Calculated properties

an α-In2Se3-type monolayer of Al2Se2Te (Se-Al-Se-Al-Te from the bottom) (the polar form is the one with its fourfold metal below, in a form that is polar, but stacked as AbBaC, on its own relaxed lattice) was studied in r²SCAN+rVV10 (remark: not checked against measurements), where its ΔE_tot w.r.t. the polar polymorph equals 7.67 meV per 5-atom cell.
Within r²SCAN+rVV10, monolayer α-In2Se3-type Ga2Se2Te whose planes run Se, Ga, Se, Ga, Te from the bottom (the polar form is the one with its fourfold metal below, lowest form kept from a search in a 1×2 cell, on the polar form's lattice, space group Pm) (remark: not checked against measurements; the gap closes away from the polar form, so it's sensitive to the k-mesh; only roughly relaxed, and may have returned to the polar or another known form) is found to have a ΔE_tot w.r.t. the polar polymorph of -84.00 meV per 5-atom cell.
Within HSE06 on r²SCAN+rVV10 geometries, In2SSe2 quintuple layer of α-In2Se3 type (Se-In-Se-In-S from the top) (reversed form, fourfold metal above, in the cell of the polar form with fourfold metal below) (remark: not checked against measurements; rough at this method's coarser settings) is found to have a ΔE_tot w.r.t. the polar polymorph of 9.10 meV per 5-atom cell.
Within r²SCAN+rVV10, Al2SeTe2 quintuple layer of α-In2Se3 type (Te-Al-Te-Al-Se from the top) (relative to the polar form with its fourfold metal at the bottom, AbCaB form (both metals sixfold, middle anion centred), on the polar lattice) (remark: not checked against measurements) is found to have a ΔE_tot w.r.t. the polar polymorph of 241.39 meV per 5-atom cell.